Calculated properties

According to ωB97M-V/SMD//B3LYP-D4, the first transition state in the aqueous cleavage of the Si-O bond of Si(CH3)2-O in the ring Si(CH3)2O(SiH2O) (a cluster model of a low-k organosilicate) by HF with H3O⁺ (3 further explicit waters, etchant at 1 mol/L, its parts already together, associative path; at this point: Si-F forms and H transfer) has a Si-O Wiberg bond order (bond to the leaving group) of 0.63, a charge of the central Si in Knizia's intrinsic atomic orbital scheme of 1.67 e, a leaving O atom charge (IAO) of -0.97 e and a WBI(Si–F, forming) of 0.17.

According to ωB97M-V/SMD//B3LYP-D4, the second intermediate in the aqueous cleavage of the Si-O bond of Si(OH)3-OSi(NH2)3 (a cluster model of silicon oxynitride) by water (helped by H3PO4) (3 further explicit waters, etchant at 1 mol/L, associative path; at this point: adduct) has a Si-O Wiberg bond order (bond to the leaving group) of 0.32, a charge of the central Si in Knizia's intrinsic atomic orbital scheme of 1.89 e and a leaving O atom charge (IAO) of -0.85 e.

At the ωB97M-V/SMD//B3LYP-D4 level, the third transition state in the aqueous cleavage of the Si-O bond of SiF3-OAl(OH)3⁻ (a cluster model of a silicate of Al) by HF with H3O⁺ (3 further explicit waters, etchant at 1 mol/L, its parts already together, associative path; at this point: Si-O forms) shows a Si-O Wiberg bond order (bond to the leaving group) of 0.57, a charge of the central Si in Knizia's intrinsic atomic orbital scheme of 2.05 e, a leaving O atom charge (IAO) of -0.85 e and a WBI(Si–O, forming) of 0.06.

According to ωB97M-V/SMD//B3LYP-D4, the first intermediate in the aqueous cleavage of the Si-O bond of SiF-O at a corner of the prism Si6O9, on the edge between its two triangles, whose other corners bear H (a cluster model of SiO2) by HF (3 further explicit waters, etchant at 1 mol/L, associative path; at this point: adduct) has a Si-O Wiberg bond order (bond to the leaving group) of 0.65, a charge of the central Si in Knizia's intrinsic atomic orbital scheme of 1.96 e and a leaving O atom charge (IAO) of -1.01 e.

According to ωB97M-V/SMD//B3LYP-D4, the second transition state in the aqueous cleavage of the Si-O bond of Si(OH)3-OSO2OH (a cluster model of SiO2 in sulfuric acid) by H2PO4⁻ (3 further explicit waters, etchant at 1 mol/L, associative path; at this point: Si-O breaks) has a Si-O Wiberg bond order (bond to the leaving group) of 0.30, a charge of the central Si in Knizia's intrinsic atomic orbital scheme of 1.89 e and a leaving O atom charge (IAO) of -0.99 e.

At the ωB97M-V/SMD//B3LYP-D4 level, the third saddle point in the aqueous-phase reaction of F⁻ with the Si-O bond of SiF$_{3}$-OSiH$_{3}$ (SiO$_{2}$ cluster model) (1 further explicit water, etchant at 1 mol/L, associative path; at this point: H transfer) shows a Si-O Wiberg bond order (bond to the leaving group) of 0.36, a charge of the central Si in Knizia's intrinsic atomic orbital scheme of 2.00 e and a leaving O atom charge (IAO) of -0.93 e.

At the ωB97M-V/SMD//B3LYP-D4 level, the earliest intermediate in the water-mediated cleavage of the Si-O bond joining SiF$_{3}$ to OSiH$_{3}$ (a SiO$_{2}$ cluster model) in water (2 further explicit waters, in pure water, associative path; at this point: adduct) shows a Si-O Wiberg bond order (bond to the leaving group) of 0.70, a charge of the central Si in Knizia's intrinsic atomic orbital scheme of 2.03 e and a leaving O atom charge (IAO) of -1.03 e.

According to ωB97M-V/SMD//B3LYP-D4, the third transition state in the aqueous cleavage of the Si-O bond of SiH(SiH3)2-OH (a cluster model of silicon) by water (3 further explicit waters, in pure water, associative path; at this point: Si-O breaks) has a Si-O Wiberg bond order (bond to the leaving group) of 0.43, a charge of the central Si in Knizia's intrinsic atomic orbital scheme of 0.77 e and a leaving O atom charge (IAO) of -0.71 e.

At the ωB97M-V/SMD//B3LYP-D4 level, the third transition state in the aqueous cleavage of the Si-O bond of Si(CH3)2(OH)-OSiH3 (a cluster model of a low-k organosilicate) by HF with HCl (3 further explicit waters, etchant at 1 mol/L, its parts already together, associative path; at this point: Si-O breaks and H transfer) shows a Si-O Wiberg bond order (bond to the leaving group) of 0.20, a charge of the central Si in Knizia's intrinsic atomic orbital scheme of 1.74 e and a leaving O atom charge (IAO) of -0.87 e.

According to ωB97M-V/SMD//B3LYP-D4, the second transition state in the aqueous cleavage of the Si-O bond of Si(OSi(OH)3)F2-OSi(OH)3 (a cluster model of SiO2) by HF2⁻ (3 further explicit waters, etchant at 1 mol/L, associative path; at this point: Si-F forms and H transfer) has a Si-O Wiberg bond order (bond to the leaving group) of 0.62, a charge of the central Si in Knizia's intrinsic atomic orbital scheme of 1.96 e, a leaving O atom charge (IAO) of -1.04 e and a WBI(Si–F, forming) of 0.21.

According to ωB97M-V/SMD//B3LYP-D4, the second intermediate in the aqueous cleavage of the Si-O bond of Si(OH)3-OB(OH)3⁻ (a cluster model of borosilicate glass) by water (helped by NH3) (3 further explicit waters, etchant at 1 mol/L, associative path; at this point: adduct) has a Si-O Wiberg bond order (bond to the leaving group) of 0.38, a charge of the central Si in Knizia's intrinsic atomic orbital scheme of 1.86 e and a leaving O atom charge (IAO) of -0.74 e.

At the ωB97M-V/SMD//B3LYP-D4 level, the fourth transition state in the aqueous cleavage of the Si-O bond of Si(NH2)2(OH)-OSiH3 (a cluster model of silicon oxynitride) by H2F3⁻ (3 further explicit waters, etchant at 1 mol/L, associative path; at this point: Si-O breaks) shows a Si-O Wiberg bond order (bond to the leaving group) of 0.07, a charge of the central Si in Knizia's intrinsic atomic orbital scheme of 1.93 e and a leaving O atom charge (IAO) of -1.06 e.

At the ωB97M-V/SMD//B3LYP-D4 level, the first transition state in the aqueous cleavage of the Si-O bond of Si(OH)F2-OSiH3 (a cluster model of SiO2) by OH⁻ (no further explicit waters, etchant at 1 mol/L, associative path; at this point: Si-O forms and H transfer) shows a Si-O Wiberg bond order (bond to the leaving group) of 0.74, a charge of the central Si in Knizia's intrinsic atomic orbital scheme of 2.02 e, a leaving O atom charge (IAO) of -1.02 e and a WBI(Si–O, forming) of 0.15.

At the ωB97M-V/SMD//B3LYP-D4 level, the intermediate in the aqueous cleavage of the Si-O bond of Si(CH3)(OH)2-OSiH3 (a cluster model of a low-k organosilicate) by HF2⁻ (4 further explicit waters, etchant at 1 mol/L, associative path; at this point: adduct) shows a Si-O Wiberg bond order (bond to the leaving group) of 0.55, a charge of the central Si in Knizia's intrinsic atomic orbital scheme of 1.79 e, a leaving O atom charge (IAO) of -1.05 e and a bond order (Wiberg) of the new Si–F linkage of 0.40.

According to ωB97M-V/SMD//B3LYP-D4, the second transition state in the aqueous cleavage of the Si-O bond of SiF3-OZr(OH)3 (a cluster model of a silicate of Zr) by HF (3 further explicit waters, etchant at 1 mol/L, associative path; at this point: 2 H transfers) has a Si-O Wiberg bond order (bond to the leaving group) of 0.73, a charge of the central Si in Knizia's intrinsic atomic orbital scheme of 2.03 e and a leaving O atom charge (IAO) of -0.96 e.

At the ωB97M-V/SMD//B3LYP-D4 level, the third intermediate in the aqueous cleavage of the Si-O bond of SiF3-OAl(OH)3⁻ (a cluster model of a silicate of Al) by HF (3 further explicit waters, etchant at 1 mol/L, associative path; at this point: adduct) shows a Si-O Wiberg bond order (bond to the leaving group) of 0.42, a charge of the central Si in Knizia's intrinsic atomic orbital scheme of 2.00 e and a leaving O atom charge (IAO) of -0.85 e.